Simulation summary

Calculations on tetragonal Ge$_{7}$MoTe$_{16}$ (I$\bar{4}$) with r²SCAN+rVV10 yield a mass per unit volume of 5.50 g/cm3, an energy relative to competing phases of 93 meV per atom and an atomization energy per atom of 3.09 eV/atom.
Calculations on orthorhombic BaB$_{2}$S$_{3}$O$_{13}$ (Pnma) with r²SCAN yield a mass per unit volume of 3.20 g/cm3, an energy relative to competing phases of -27 meV per atom and an atomization energy per atom of 5.16 eV/atom.
With r²SCAN+rVV10, we obtain for BaYCuSe3 (Cmcm) a mass per unit volume of 5.73 g/cm3, an energy relative to competing phases of -60 meV per atom and an atomization energy per atom of 4.99 eV/atom.
Calculations on tetragonal Y$_{3}$Sb$_{2}$Te (I4/mmm) with r²SCAN yield a mass per unit volume of 5.94 g/cm3, an energy relative to competing phases of 10 meV per atom, an atomization energy per atom of 4.77 eV/atom and a DOS(E$_{F}$) of 0.29 per eV per atom.